Calculated properties

1. gaseous Hf(OEt)4, name: tetraethoxohafnium: r²SCAN-D4//ωB97X-D3(BJ) (remark: not checked against measurements) ionization energy without geometry relaxation 8.34 eV, IP_ad 8.43 eV